* monoclinic Cs3NaNp2Te6 (C2/m, monoclinic): r2SCAN+rVV10 absolute value of the spin moment μS at the Np site (SOC included) 3.11 μB
* rhombohedral TmNi2SbO6 (R3, rhombohedral): r2SCAN+U average volume per atom 11 A^3/atom
* hexagonal CaAgP (P-62m, hexagonal): HSE06+SOC largest eigenvalue of the hole effective mass tensor 0.44 m₀, valence band DOS mass 0.18 m₀, effective DOS Nv (T = 300 K) 1.9e+18 cm^-3
* monoclinic Rb2K3OsO6 (C2/m, monoclinic): r²SCAN largest spin magnetic moment in an atom-centered sphere 0.40 μB
* monoclinic Ca8Pt2Zn (Cm, monoclinic): r²SCAN bare plasma frequency ωpl 2.26 eV, r.m.s. Fermi speed 2.96 ×10⁵ m/s, bulk resistivity × electron mean free path 31.0 ×10⁻¹⁶ Ω m², minimum plasma frequency 2.12 eV, maximum plasma frequency 2.46 eV, resistivity × MFP along the best axis 26.6 ×10⁻¹⁶ Ω m²
* tetragonal Mn3Pt12In (P4/mmm, tetragonal): r²SCAN bare plasma frequency ωpl 4.26 eV, r.m.s. Fermi speed 3.74 ×10⁵ m/s, bulk resistivity × electron mean free path 11.3 ×10⁻¹⁶ Ω m², minimum plasma frequency 3.71 eV, maximum plasma frequency 4.51 eV, resistivity × MFP along the best axis 10.4 ×10⁻¹⁶ Ω m²
* Sc6AsSe2S3 (C2/m): r²SCAN per-atom electron population of the occupied Sc(3d) states 1.9, EF-referenced center of mass of the occupied Sc 3d partial DOS -3.40 eV, per-atom electron population of the occupied As(4s) states 1.6, EF-referenced center of mass of the occupied As 4s partial DOS -11.75 eV, per-atom electron population of the occupied As(4p) states 4.1, EF-referenced center of mass of the occupied As 4p partial DOS -3.45 eV
* orthorhombic La8MgAl2 (Immm, orthorhombic): r²SCAN unsigned quadrupole coupling constant (QCC) of Al 3.88 MHz, highest NQR transition frequency for Al 1.11 MHz
* monoclinic Na3TlCl6 (C2, monoclinic): r2SCAN+rVV10 E_above_hull 4 meV/atom, cohesive energy 3.02 eV atom⁻¹, theoretical density 3.18 g/cc, SOC-corrected formation energy -1.651 eV atom⁻¹
* rhombohedral BaIrCu2 (R-3m, rhombohedral): r²SCAN formation enthalpy -0.1 eV atom⁻¹
* Ca3Al2(SeO3)6 (R-3c): r²SCAN electron effective mass 1.70 m₀
* BaTa2O6 (Pbam): r²SCAN per-atom electron population of the occupied Ba(5p) states 5.9, centre of gravity of the occupied Ba 5p states with respect to the top of the valence band -10.42 eV, per-atom electron population of the occupied Ta(5d) states 2.3, centre of gravity of the occupied Ta 5d states with respect to the top of the valence band -3.80 eV, per-atom electron population of the occupied O(2p) states 5.0, centre of gravity of the occupied O 2p states with respect to the top of the valence band -2.41 eV